Formula	Symmetry	Case	Functional	Result
CuF6Na3	#148	-	r2SCAN+U	calculated band-gap energy 2.51 eV
Se2Ta3	#139	-	r2SCAN+rVV10	atomic volume 19.4 Å^3/atom
MoO6Te	#14	-	r2SCAN+U	net magnetic moment μ 0.00 μB per atom
Hf3Ni3Sb4	I-43d	-	DFT-HSE06	calculated direct band gap 0.98 eV
BaCo3Fe3K	#38	-	DFT-r2SCAN	maximum local magnetic moment 2.90 Bohr magnetons; saturation magnetisation μ_0M_s 0.00 T; absolute spin polarisation at the Fermi level 0.00 %; energy advantage of parallel spin alignment over the best alternative arrangement -4 meV per magnetic atom
AlCdLiTe3	#20	-	r2SCAN+rVV10	net magnetic moment μ 0.00 μB per atom
Zn15Ni13Co2O30(OH)2	Cm	-	r2SCAN+U	ρ_calc 6.54 g/cm^3; signed distance to the hull of all other phases (positive above) 92 meV atom⁻¹
LiMg3N4SrY	#7	-	DFT-r2SCAN	shear modulus 83 GPa; Young's modulus 198 GPa
Cd6K12Te11	#8	-	r2SCAN+rVV10	formation energy -0.97 eV/atom
AsMgNi	#62	-	r2SCAN+rVV10	ρ_calc 5.90 g/cm^3; signed distance to the hull of all other phases (positive above) 21 meV atom⁻¹; cohesive energy E_c 3.77 eV/atom; N(E_F) 0.45 per eV per atom
Cs3O3Sb	#198	-	r2SCAN+rVV10	mean specific surface energy of the Wulff polyhedron 0.34 J m-2; flatness of the minimum-surface-energy crystal shape 1; crystal elongation from the Wulff construction 1; sphericity of the Wulff shape 0.92; formation energy E_f of 5 nm NPs -1.634 eV/atom
GaSi2As	Pmn21	neutral Ga vacancy, Ga-rich	DFT-r2SCAN	energy of formation 3.28 eV
CsSmS2	P63/mmc	-	DFT-r2SCAN	formation energy -2.13 eV/atom
CsTa3Te3	#176	-	r2SCAN+rVV10	ρ_calc 8.15 g/cm^3; signed distance to the hull of all other phases (positive above) 81 meV atom⁻¹; cohesive energy E_c 5.26 eV/atom; N(E_F) 0.16 per eV per atom
BaFe8O24Sr11	#8	-	r2SCAN+U	ρ_calc 5.22 g/cm^3; signed distance to the hull of all other phases (positive above) 3 meV atom⁻¹
InNa3Sb2	#72	-	r2SCAN+rVV10	shear modulus 11 GPa; Young's modulus 28 GPa